First-principles data

When NiPtCoFe [Pmmm] (+0.5% uniaxial strain along [010]) is calculated with PET-OMat-S (machine-learned potential), the elastic strain energy is 0.146 meV atom⁻¹ and the σ (uniaxial, tension positive) is 0.726 GPa.
We ran MACE-MPA-0 (machine-learned potential) on CoMnCaBaO<sub>5</sub> [I4/mmm] (-1% uniaxial strain along [001]) and found that its elastic strain energy is 0.494 meV atom⁻¹ and its σ (uniaxial, tension positive) is -1.217 GPa.
We ran DFT-r2SCAN on WMoBa<sub>6</sub>O<sub>12</sub> [R-3] (-1% biaxial strain in the (10-10) plane) and found that its elastic strain energy is 1.565 meV atom⁻¹ and its avg. in-plane stress (+ = tension) is -1.182 GPa.
When Fe2NiB [I-4] (+1% uniaxial strain along [001], other dimensions held) is calculated with PET-OMat-S (machine-learned potential), the elastic strain energy is 0.984 meV atom⁻¹ and the σ (uniaxial, tension positive) is 3.271 GPa.